When H$_3$O⁺-mediated Si–C bond hydrolysis in Si(OH)$_2$F–CH$_3$ (low-k SiCOH cluster model) in aqueous solution (3 further explicit waters, etchant at 1 mol/L, associative path) is calculated with B3LYP-D4/C-PCM (remark: this method missed its lab check; probably too high, as the hydronium must stay beside the bond), the Gibbs energy rise at 25 °C (between the two points that set ωB97M-V's barrier) is 206.3 kJ/mol.

When the aqueous cleavage of the Si-O bond of Si(OH)3-OCH3 (a cluster model of deposited SiO2) by HF (3 further explicit waters, etchant at 1 mol/L, associative path) is calculated with B3LYP-D4/C-PCM (remark: this method missed its lab check), the Gibbs energy rise at 25 °C (between the two points that set ωB97M-V's barrier) is 67.4 kJ/mol.

We ran B3LYP-D4/C-PCM on the aqueous cleavage of the Ge-O bond of Ge(GeH3)3-OH (a cluster model of germanium) by HF with H3O⁺ (3 further explicit waters, etchant at 1 mol/L, its parts already together, associative path) (remark: this method missed its lab check) and found that its Gibbs energy rise at 25 °C (between the two points that set ωB97M-V's barrier) is 15.8 kJ/mol.

We ran B3LYP-D4/C-PCM on hydrolysis of the Si–N bond in the silicon nitride cluster model Si(NHSiH$_3$)$_2$(OH)-NHSiH$_3$ by water in aqueous solution (3 further explicit waters, in pure water, direct path with no adduct) (remark: this method missed its lab check; ωB97M-V's Si-N barriers are far below those from measured etch rates) and found that its Gibbs energy rise at 25 °C (between the two points that set ωB97M-V's barrier) is 102.9 kJ/mol.

We ran B3LYP-D4/C-PCM on the aqueous cleavage of the Si-N bond of Si(NHSiH3)2(OH)-NHSiH3 (a cluster model of silicon nitride) by H2SO4 (3 further explicit waters, etchant at 1 mol/L, its parts already together, associative path) (remark: this method missed its lab check; ωB97M-V's Si-N barriers are far below those from measured etch rates) and found that its Gibbs energy rise at 25 °C (between the two points that set ωB97M-V's barrier) is 20.7 kJ/mol.

We ran B3LYP-D4/C-PCM on the aqueous scission of the germanium–oxygen bond in GeH$_2$(SiH$_3$)-OH (a molecular model for SiGe) by HF in the presence of H$_3$O⁺ (3 further explicit waters, etchant at 1 mol/L, its parts already together, associative path) (remark: this method missed its lab check; rough, as its top isn't a saddle) and found that its Gibbs energy rise at 25 °C (between the two points that set ωB97M-V's barrier) is 25.1 kJ/mol.

We ran B3LYP-D4/C-PCM on the aqueous cleavage of the Ge-Ge bond of GeH(GeH3)F-GeH3 (a cluster model of germanium) by HF2⁻ (3 further explicit waters, etchant at 1 mol/L, associative path) (remark: this method missed its lab check; ωB97M-V's barriers for Ge and SiGe are far above those from measured etch rates) and found that its Gibbs energy rise at 25 °C (between the two points that set ωB97M-V's barrier) is 149.6 kJ/mol.

When the aqueous cleavage of the Al-O bond of Al(OH)2(H2O)-OAl(OH)2(H2O) (a cluster model of Al2O3) by water (3 further explicit waters, in pure water, hydrolysis) is calculated with B3LYP-D4/C-PCM (remark: this method missed its lab check; the metal has fewer neighbors than in many solids, so may react far more easily than its film; the metal may hold too few waters; ωB97M-V's barriers on metals are below measured ones; forms with a further bridge, which can be much lower, were left out), the Gibbs energy rise at 25 °C (between the two points that set ωB97M-V's barrier) is 32.1 kJ/mol.

When the breaking of the silicon–oxygen bond of Si(OH)$_3$-OSi(OH)$_3$, a cluster mimicking SiO$_2$, by the F⁻ anion with the NH$_4$⁺ cation in water (3 further explicit waters, etchant at 1 mol/L, its parts already together, associative path) is calculated with B3LYP-D4/C-PCM (remark: this method missed its lab check), the Gibbs energy rise at 25 °C (between the two points that set ωB97M-V's barrier) is 49.0 kJ/mol.

We ran B3LYP-D4/C-PCM on Si–O bond cleavage in SiF$_3$-OSi(OH)$_3$ (SiO$_2$ cluster model) by HF with H$_3$PO$_4$ in aqueous solution (3 further explicit waters, etchant at 1 mol/L, its parts already together, associative path) (remark: this method missed its lab check) and found that its Gibbs energy rise at 25 °C (between the two points that set ωB97M-V's barrier) is 9.4 kJ/mol.

We ran B3LYP-D4/C-PCM on the rupture of the silicon-silicon bond in SiH(OSiH$_3$)$_2$-SiH$_3$ (a molecular model of native oxide on Si) on attack by the OH⁻ ion in water (3 further explicit waters, etchant at 1 mol/L, associative path) (remark: this method missed its lab check; rough, as its top isn't a saddle) and found that its Gibbs energy rise at 25 °C (between the two points that set ωB97M-V's barrier) is 37.8 kJ/mol.

We ran B3LYP-D4/C-PCM on the aqueous cleavage of the Si-N bond of Si(CH3)3-NHSiH3 (a cluster model of SiCN) by HF2⁻ (3 further explicit waters, etchant at 1 mol/L, associative path) (remark: this method missed its lab check; ωB97M-V's Si-N barriers are far below those from measured etch rates) and found that its Gibbs energy rise at 25 °C (between the two points that set ωB97M-V's barrier) is 81.8 kJ/mol.

When the aqueous cleavage of the Hf-N bond of Hf(NH2)3-NHHf(NH2)3 (a cluster model of a nitrogen-rich nitride of Hf) by HF2⁻ (3 further explicit waters, etchant at 1 mol/L, a path on which the metal first binds the new group) is calculated with B3LYP-D4/C-PCM (remark: this method missed its lab check; the metal has fewer neighbors than in many solids, so may react far more easily than its film; the metal may hold too few waters; ωB97M-V's barriers on metals are below measured ones; forms with a further bridge, which can be much lower, were left out), the Gibbs energy rise at 25 °C (between the two points that set ωB97M-V's barrier) is 47.5 kJ/mol.

We ran B3LYP-D4/C-PCM on the combined attack of HF(aq) and H$_3$O⁺(aq) that cleaves the Si–N bond in silicon nitride modeled as the cluster Si(OH)$_3$-N(SiH$_3$)$_2$ (3 further explicit waters, etchant at 1 mol/L, its parts already together, associative path) (remark: this method missed its lab check; ωB97M-V's Si-N barriers are far below those from measured etch rates) and found that its Gibbs energy rise at 25 °C (between the two points that set ωB97M-V's barrier) is 58.3 kJ/mol.

When the aqueous cleavage of the In-P bond of In(OH)2(H2O)-PH2 (a cluster model of InP) by HF2⁻ (3 further explicit waters, etchant at 1 mol/L, a path on which the metal first binds the new group) is calculated with B3LYP-D4/C-PCM (remark: this method missed its lab check; the metal has fewer neighbors than in many solids, so may react far more easily than its film; the metal may hold too few waters; ωB97M-V's barriers on metals are below measured ones), the Gibbs energy rise at 25 °C (between the two points that set ωB97M-V's barrier) is 73.1 kJ/mol.

We ran B3LYP-D4/C-PCM on Si–O bond cleavage in SiF$_3$-OB(OH)$_2$ (a borosilicate glass cluster model) by HF$_2$⁻ in aqueous solution (3 further explicit waters, etchant at 1 mol/L, associative path) (remark: this method missed its lab check) and found that its Gibbs energy rise at 25 °C (between the two points that set ωB97M-V's barrier) is 20.7 kJ/mol.